An added F atom (bonded to 3 Mo at 2.17 to 2.21 Å; 1.9 Å into the monolayer MoS2 from the interface) at an S vacancy with added 2 F (charge +2; 1.2 Å into the monolayer MoS2 from the interface) in a stack of 1L MoS2 covered by amorphous SiO2 was studied in r2SCAN ΔSCF on HSE06+D3(BJ) geometries (remark: atoms' shifts narrowly missed their lab check; one small model of the interface), where its core-level F 1s binding energy (from the valence band maximum of monolayer MoS2, calibrated to one measured line) equals 685.87 eV.

An F atom (bonded to Hf of the surface) of reacted SF4 (split into F3S (on Hf and O) and F (on Hf)) on HfO2(-111) (monoclinic, clean surface) (areal coverage of 0.76 per square nanometer) was studied in r2SCAN ΔSCF on r2SCAN+rVV10 geometries (remark: its lab check passed, but had no case like this; other products may be lower), where its core-level F 1s binding energy (from the vacuum level of the adsorbate-free surface, calibrated to one measured line) equals 689.34 eV.

An F atom (bonded to 3 La of the surface) of reacted XeF2 (split into Xe (with no bond to the surface) and 2 × F (on La)) on hydroxylated h-La2O3(0001) with 10.0 OH nm⁻² (areal coverage of 0.83 per square nanometer) was studied in r2SCAN ΔSCF on r2SCAN+rVV10 geometries (remark: its lab check passed, but had no case like this; one of several forms of this termination; the surface is metastable, as it has a lower form; other products may be lower; a little less sure, as it converged slowly), where its core-level F 1s binding energy (from the vacuum level of the adsorbate-free surface, calibrated to one measured line) equals 687.44 eV.

Within RPBE ΔSCF on r2SCAN+rVV10 geometries, an F atom (bonded to C, and to Ti of the surface) of intact adsorbed CH3F on bare TiN(100) (coverage 0.86 per nm²) (remark: its lab check passed, but had no case like this) is found to have a core-level F 1s binding energy (from the Fermi level, calibrated to one measured line) of 687.79 eV.

Within r2SCAN ΔSCF on r2SCAN+rVV10 geometries, an F atom (bonded to C; F-C 1.31 Å; one of 2 alike) of intact adsorbed hexafluorobutadiene on ZrO2(-111) (monoclinic, clean surface) (areal coverage of 0.75 per square nanometer) (remark: its lab check passed, but had no case like this; at best metastable, as a reacted form is lower) is found to have a core-level F 1s binding energy (from the vacuum level of the adsorbate-free surface, calibrated to one measured line) of 693.33 eV.

Within r2SCAN ΔSCF on r2SCAN+rVV10 geometries, an F atom (bonded to C; F-C 1.37 Å) of intact adsorbed hexafluorobutadiene on MgO(100) (clean surface) (areal coverage of 0.71 per square nanometer) (remark: its lab check passed, but had no case like this; at best metastable, as a reacted form is lower) is found to have a core-level F 1s binding energy (from the vacuum level of the adsorbate-free surface, calibrated to one measured line) of 690.93 eV.

An F atom (in C5HF6O2; bonded to C; one of 6 alike) of reacted hexafluoroacetylacetone (enol) (split into C5HF6O2 (on N and Si) and H (on N)) on pristine β-Si3N4(0001) (areal coverage of 0.67 per square nanometer) was studied in HSE06 ΔSCF on r2SCAN+rVV10 geometries (remark: its lab check passed, but had no case like this; the surface is metastable, as it has a lower form; other products may be lower), where its core-level F 1s binding energy (from the vacuum level of the adsorbate-free surface, calibrated to one measured line) equals 693.07 eV.

An F atom (in F5W; bonded to W; F-W 1.90 Å) of the adsorbed product of the step WF6 → WF5* + F* on adsorbate-free Al(111) (areal coverage of 0.91 per square nanometer) was studied in RPBE ΔSCF on r2SCAN+rVV10 geometries (remark: its lab check passed, but had no case like this; the product may have lower forms), where its core-level F 1s binding energy (from the Fermi level, calibrated to one measured line) equals 683.24 eV.

An F atom (in CF2; bonded to C; one of 2 alike) of reacted CF2 (turned into C2H3F2 (with CH3 from the slab, on Si)) on CH3/Si(111) (1 ML, atop) (areal coverage of 0.87 per square nanometer) was studied in HSE06 ΔSCF on r2SCAN+rVV10 geometries (remark: other products may be lower), where its core-level F 1s binding energy (from the vacuum level of the adsorbate-free surface, calibrated to one measured line) equals 690.47 eV.

Within HSE06 ΔSCF on r2SCAN+rVV10 geometries, an F atom (in F5Mo; bonded to Mo, and to In of the surface; F-Mo 2.08 Å, F-surface In 2.12 Å) of reacted MoF6 (split into F5MoO (with O from the slab, on In) and F (on In)) on fluorinated bixbyite-type In2O3(111) with 3.4 F atoms/nm² in bridge sites (areal coverage of 0.56 per square nanometer) (remark: its lab check passed, but had no case like this; other products may be lower) is found to have a core-level F 1s binding energy (from the vacuum level of the adsorbate-free surface, calibrated to one measured line) of 690.35 eV.

Within PBEsol ΔSCF on r2SCAN+rVV10 geometries, an F atom (bonded to Hf; accepting an H bond from O; one of 2 alike) of intact adsorbed HfF4 on NH2-, OH- and NH-terminated amorphous Si2N2O (1.7, 3.4 and 3.4 per nm², respectively) (areal coverage of 0.85 per square nanometer) (remark: its lab check passed, but had no case like this; one small patch, and a learned potential made the glass; the surface is metastable, as it has a lower form) is found to have a core-level F 1s binding energy (from the vacuum level of the adsorbate-free surface, calibrated to one measured line) of 689.80 eV.

An F atom (bonded to W; one of 5 alike) of intact adsorbed WF6 on bare Ge(100), with buckled dimers (p(2×2)) (coverage 0.78 per nm²) was studied in HSE06 ΔSCF on r2SCAN+rVV10 geometries (remark: its lab check passed, but had no case like this; partly dissociated, with a bond stretched by over 18%; less sure, as electrons probably drifted into a level that the hole pulls down), where its core-level F 1s binding energy (from the vacuum level of the adsorbate-free surface, calibrated to one measured line) equals 689.85 eV.

Within HSE06 ΔSCF on r2SCAN+rVV10 geometries, an F atom (bonded to Mo, and to Ga of the surface; F-Mo 2.10 Å, F-surface Ga 1.95 Å) of intact adsorbed MoF6 on bare GaN(10-10) (coverage 1.01 per nm²) (remark: its lab check passed, but had no case like this) is found to have a core-level F 1s binding energy (from the vacuum level of the adsorbate-free surface, calibrated to one measured line) of 690.24 eV.

An F atom (bonded to Si of the surface) of reacted NF3 (split into F2N (on Ge) and F (on Si)) on Si0.5Ge0.5(100) slab with one Si-bound OH and one Ge-bound H per dimer, alternating between the two sides of the row (areal coverage of 0.82 per square nanometer) was studied in PBEsol ΔSCF on r2SCAN+rVV10 geometries (remark: one random arrangement of the alloy; other products may be lower), where its core-level F 1s binding energy (from the vacuum level of the adsorbate-free surface, calibrated to one measured line) equals 689.99 eV.

Within RPBE ΔSCF on r2SCAN+rVV10 geometries, an F atom (bonded to 3 W of the surface) of reacted MoF6 (split into F5Mo (on O and W) and F (on W)) on W(110), with half a layer of O in threefold hollows (2×1) (coverage 0.88 per nm²) (remark: its lab check passed, but had no case like this; other products may be lower) is found to have a core-level F 1s binding energy (from the Fermi level, calibrated to one measured line) of 684.72 eV.

An added F atom (bonded to 1 Hf at 1.99 Å; 1.1 Å into the amorphous InGa3Zn2O8 from the interface) at an O vacancy with added F (charge +1; 1.1 Å into the amorphous InGa3Zn2O8 from the interface) in a stack of amorphous InGa3Zn2O8 capped with amorphous HfO2 was studied in HSE06 ΔSCF (remark: atoms' shifts narrowly missed their lab check; one small model of the interface; includes a wider rearrangement of the stack), where its core-level F 1s binding energy (from the valence band maximum of amorphous InGa3Zn2O8, calibrated to one measured line) equals 681.51 eV.

Within RPBE ΔSCF on r2SCAN+rVV10 geometries, an F atom (bonded to 3 Ta of the surface; one of 2 alike) of reacted MoF6 (split into F4Mo (on Ta) and 2 × F (on Ta)) on adsorbate-free Ta(110) (areal coverage of 0.81 per square nanometer) (remark: its lab check passed, but had no case like this; other products may be lower) is found to have a core-level F 1s binding energy (from the Fermi level, calibrated to one measured line) of 685.24 eV.

Within PBEsol ΔSCF on r2SCAN+rVV10 geometries, an F atom (in C2F3O2; bonded to C; one of 3 alike) of the adsorbed product of the step OH* + CF3COOH → O2CCF3* + H2O on hydroxylated β-Ga2O3(010), with 5.8 terminal OH and 5.8 bridging OH per nm² (coverage 0.73 per nm²) (remark: its lab check passed, but had no case like this; the product may have lower forms) is found to have a core-level F 1s binding energy (from the vacuum level of the adsorbate-free surface, calibrated to one measured line) of 693.27 eV.

Within PBEsol ΔSCF on r2SCAN+rVV10 geometries, an F atom (in a molecule with no bond to the surface; bonded to Cl; accepting an H bond from O; one of 2 alike) of intact adsorbed ClF3 on InGaZnO4 (amorphous, 6.9 surface OH per nm²) (areal coverage of 0.86 per square nanometer) (remark: its lab check passed, but had no case like this; one small patch, and a learned potential made the glass; the surface is metastable, as it has a lower form; at best metastable, as a reacted form is lower; less sure, as electrons probably drifted into a level that the hole pulls down; a charge-transfer final state, so the main line may lie higher) is found to have a core-level F 1s binding energy (from the vacuum level of the adsorbate-free surface, calibrated to one measured line) of 690.40 eV.

A surface F atom (bonded to 3 Zn; 1.2 Å below the adsorbate-free surface's top heavy atom) beside reacted ClF3 (split into ClF2 (on O and Zn) and F (on Zn)) on fluorinated wurtzite ZnO(10-10), with 11.9 F per nm² (coverage 0.75 per nm²) was studied in r2SCAN ΔSCF on r2SCAN+rVV10 geometries (remark: its lab check passed, but had no case like this; the surface is metastable, as it has a lower form; other products may be lower), where its core-level F 1s binding energy (from the vacuum level of the adsorbate-free surface, calibrated to one measured line) equals 691.37 eV.

Within r2SCAN ΔSCF on r2SCAN+rVV10 geometries, an F atom (bonded to C; 2.3 Å above the adsorbate-free surface's top heavy atom; one of 3 alike) of intact adsorbed hexafluoroacetylacetone (enol) on GaAs(110) (clean surface) (areal coverage of 0.74 per square nanometer) (remark: its lab check passed, but had no case like this) is found to have a core-level F 1s binding energy (from the vacuum level of the adsorbate-free surface, calibrated to one measured line) of 692.67 eV.

An F atom (bonded to 2 Al of the surface; F-surface Al 1.75 to 1.78 Å) of reacted F2 (split into 2 × F (on Al)) on amorphous Al2O3 surface at a coverage of 7.2 F atoms per nm² (areal coverage of 0.90 per square nanometer) was studied in PBEsol ΔSCF on r2SCAN+rVV10 geometries (remark: its lab check passed, but had no case like this; one small patch, and a learned potential made the glass; the surface is metastable, as it has a lower form; other products may be lower), where its core-level F 1s binding energy (from the vacuum level of the adsorbate-free surface, calibrated to one measured line) equals 694.86 eV.

An added F atom (bonded to 1 Si at 1.60 Å; 0.5 Å into the amorphous SiO2 from the interface) at a Si dangling bond (backed by three Si, a centre of the Pb family) with added F (charge 0; 0.1 Å into the Si from the interface) in a stack of (110)Si/SiO2 structure was studied in r2SCAN ΔSCF on HSE06 geometries (remark: atoms' shifts narrowly missed their lab check; one small model of the interface), where its core-level F 1s binding energy (from the valence band maximum of Si, calibrated to one measured line) equals 684.85 eV.

Within HSE06 ΔSCF, an added F atom (bonded to 2 Al at 1.78 to 2.00 Å with an angle of 110°; 1.4 Å into the amorphous Al2O3 from the interface) at a regular As-As bond with added F (charge -1; 0.2 Å into the In0.5Ga0.5As from the interface) in a stack of Al2O3 film on the As-terminated In0.5Ga0.5As(001) substrate (remark: atoms' shifts narrowly missed their lab check; one small model of the interface; the alloy is an ordered stand-in; the passivant doesn't stay bonded at the defect) is found to have a core-level F 1s binding energy (from the valence band maximum of In0.5Ga0.5As, calibrated to one measured line) of 685.44 eV.